Computed values

Q: What does rev-vdW-DF2 give for the surface reaction Mo(OH)Cl₃_ads → MoOCl₃_ads + H_ads on single-crystal Mo(110) (remark: this method missed its lab check)?
A: The reaction barrier measured from the adsorbed reactant is 0.86 eV.